Simulation summary

With DFT (PBEsol), we obtain for a neutral Br vacancy in Cs3RbBr2I2 (R-3m) (32-atom cell) an average outward movement of the atoms coordinating the defect site of 0.053 Å and a largest host-atom relaxation distance of 0.062 Å.

Calculations on a neutral Ni vacancy (site 1 of 5) in PdNi7Ge4Si4 (Pm) (32-atom cell) with r2SCAN meta-GGA yield an average outward movement of the atoms coordinating the defect site of -0.033 Å and a largest host-atom relaxation distance of 0.221 Å.

With DFT-LDA, we obtain for a neutral indium-on-gallium antisite defect (site 1 of 2) in ordered Al₀.₅In₀.₅GaS₃ (R3) (supercell size: 30 atoms) an average outward movement of the atoms coordinating the defect site of 0.107 Å and a largest host-atom relaxation distance of 0.138 Å.

Calculations on a neutral yttrium-on-tantalum antisite defect (site 1 of 2) in LaYTa₂O₈ (C2) (supercell size: 24 atoms) with r2SCAN meta-GGA yield an average outward movement of the atoms coordinating the defect site of 0.270 Å and a largest host-atom relaxation distance of 0.345 Å.

Calculations on a neutral missing magnesium atom in ordered Mg₀.₇₅Zn₀.₂₅O (Pm3̄m) (supercell size: 32 atoms) with DFT (PBE) yield an average outward movement of the atoms coordinating the defect site of 0.121 Å and a largest host-atom relaxation distance of 0.131 Å.

With DFT (PBEsol), we obtain for a neutral missing zirconium atom in ordered Hf₀.₅Zr₀.₅N (I4₁/amd) (supercell size: 32 atoms) an average outward movement of the atoms coordinating the defect site of 0.051 Å and a largest host-atom relaxation distance of 0.084 Å.

Calculations on a neutral missing cadmium atom in CdInAlO₄ (Imma) (supercell size: 28 atoms) with DFT (PBE) yield an average outward movement of the atoms coordinating the defect site of 0.090 Å and a largest host-atom relaxation distance of 0.164 Å.

With DFT (PBE), we obtain for a neutral missing germanium atom (site 4 of 4) in SnSi₂Ge₃ (Cm) (supercell size: 36 atoms) an average outward movement of the atoms coordinating the defect site of -0.036 Å and a largest host-atom relaxation distance of 0.132 Å.

Calculations on a neutral O vacancy (next to 1 Mo) in WMoO6 (P4mm) (32-atom cell) with DFT (PBEsol) yield an average outward movement of the atoms coordinating the defect site of 0.451 Å and a largest host-atom relaxation distance of 0.451 Å.

With DFT (PBEsol), we obtain for a neutral missing gallium atom in ordered Ga₀.₂₅Al₀.₇₅N (P4̄3m) (supercell size: 32 atoms) an average outward movement of the atoms coordinating the defect site of 0.164 Å and a largest host-atom relaxation distance of 0.164 Å.

With DFT (PBE), we obtain for a neutral missing aluminum atom in ordered CuIn₀.₅Al₀.₅Se₂ (P3̄m1) (supercell size: 32 atoms) an average outward movement of the atoms coordinating the defect site of 0.132 Å and a largest host-atom relaxation distance of 0.723 Å.

Calculations on a neutral missing carbon atom (next to 4 Sc and 2 Zr) in ScZr₂C₃ (I4/mmm) (supercell size: 30 atoms) with DFT-LDA yield an average outward movement of the atoms coordinating the defect site of 0.133 Å and a largest host-atom relaxation distance of 0.145 Å.

With r2SCAN meta-GGA, we obtain for a neutral missing boron atom in NaPt₃B (P6/mmm) (supercell size: 30 atoms) an average outward movement of the atoms coordinating the defect site of -0.041 Å and a largest host-atom relaxation distance of 0.116 Å.

Calculations on a neutral missing gold atom in Pd₂Au (Immm) (supercell size: 27 atoms) with DFT (PBEsol) yield an average outward movement of the atoms coordinating the defect site of -0.048 Å and a largest host-atom relaxation distance of 0.077 Å.

With DFT (PBEsol), we obtain for a neutral carbon-on-germanium antisite defect in ordered Ge₀.₅SiSn₀.₅C (P3m1) (supercell size: 24 atoms) an average outward movement of the atoms coordinating the defect site of -0.256 Å and a largest host-atom relaxation distance of 0.281 Å.

With r2SCAN meta-GGA, we obtain for a neutral missing oxygen atom (next to 2 Al and 1 Sc) in ordered ScGa₀.₅Al₀.₅O₃ (Cm) (supercell size: 30 atoms) an average outward movement of the atoms coordinating the defect site of 0.159 Å and a largest host-atom relaxation distance of 0.498 Å.

With DFT (PBEsol), we obtain for a neutral Hf vacancy (site 3 of 3) in HfTiN2 (C2) (36-atom cell) an average outward movement of the atoms coordinating the defect site of 0.048 Å and a largest host-atom relaxation distance of 0.151 Å.

Calculations on a neutral missing selenium atom (next to 1 Mo and 2 W) in NbW₂MoSe₈ (Pmm2) (supercell size: 24 atoms) with r2SCAN+rVV10 yield an average outward movement of the atoms coordinating the defect site of -0.043 Å and a largest host-atom relaxation distance of 0.063 Å.

Calculations on a neutral missing iridium atom in IrCoAl₄ (P4/mmm) (supercell size: 24 atoms) with DFT (PBEsol) yield an average outward movement of the atoms coordinating the defect site of -0.042 Å and a largest host-atom relaxation distance of 0.073 Å.

With DFT (PBEsol), we obtain for a neutral missing oxygen atom (site 2 of 3) in Mg₆O₅S (P2/m) (supercell size: 24 atoms) an average outward movement of the atoms coordinating the defect site of 0.016 Å and a largest host-atom relaxation distance of 0.044 Å.

With DFT (PBEsol), we obtain for a neutral missing indium atom in InAl₂Sb₃ (I4̄m2) (supercell size: 30 atoms) an average outward movement of the atoms coordinating the defect site of -0.467 Å and a largest host-atom relaxation distance of 0.496 Å.

Calculations on a neutral Zr vacancy in ZrTiWSi6 (P2) (36-atom cell) with r2SCAN meta-GGA yield an average outward movement of the atoms coordinating the defect site of -0.107 Å and a largest host-atom relaxation distance of 0.166 Å.

Calculations on a neutral missing nitrogen atom (site 2 of 2) in Sc₂AlN₃ (Immm) (supercell size: 30 atoms) with DFT (PBE) yield an average outward movement of the atoms coordinating the defect site of 0.072 Å and a largest host-atom relaxation distance of 0.107 Å.

Calculations on a neutral cadmium-on-zinc antisite defect in ordered Cd₀.₅Zn₀.₅SnO₃ (R3) (supercell size: 40 atoms) with DFT (PBEsol) yield an average outward movement of the atoms coordinating the defect site of 0.103 Å and a largest host-atom relaxation distance of 0.156 Å.

With DFT (PBE), we obtain for a neutral missing iridium atom in IrPdGe (P4/nmm) (supercell size: 24 atoms) an average outward movement of the atoms coordinating the defect site of -0.063 Å and a largest host-atom relaxation distance of 0.224 Å.

With PBE+D3(BJ), we obtain for a neutral Se vacancy (site 1 of 2) in W2MoS4Se2 (P3m1) (36-atom cell) an average outward movement of the atoms coordinating the defect site of -0.082 Å and a largest host-atom relaxation distance of 0.087 Å.

Calculations on a neutral Ge vacancy (next to 2 Ge and 2 Si) in Ge7Si5 (P1) (36-atom cell) with DFT (PBEsol) yield an average outward movement of the atoms coordinating the defect site of -0.431 Å and a largest host-atom relaxation distance of 0.682 Å.

With DFT-LDA, we obtain for a neutral missing silicon atom in ordered Sn₀.₁₂₅Ge₀.₇₅Si₀.₁₂₅ (P3m1) (supercell size: 32 atoms) an average outward movement of the atoms coordinating the defect site of -0.535 Å and a largest host-atom relaxation distance of 1.932 Å.

With DFT (PBEsol), we obtain for a neutral missing aluminum atom in zinc blende AlSb (supercell size: 32 atoms) an average outward movement of the atoms coordinating the defect site of -0.285 Å and a largest host-atom relaxation distance of 0.285 Å.

Calculations on a neutral missing niobium atom in NbWSSe₃ (P3m1) (supercell size: 24 atoms) with r2SCAN+D3(BJ) yield an average outward movement of the atoms coordinating the defect site of 0.055 Å and a largest host-atom relaxation distance of 0.173 Å.

With DFT (PBEsol), we obtain for a neutral silicon-on-platinum antisite defect in PtPdSi (I4̄m2) (biaxially strained by +3% in the (001) plane, cell of 24 atoms) an average outward movement of the atoms coordinating the defect site of -0.001 Å and a largest host-atom relaxation distance of 0.083 Å.

With r2SCAN meta-GGA, we obtain for a neutral missing arsenic atom (site 1 of 3) in ordered GaAs₀.₆Sb₀.₄ (Cm) (supercell size: 30 atoms) an average outward movement of the atoms coordinating the defect site of -0.202 Å and a largest host-atom relaxation distance of 0.797 Å.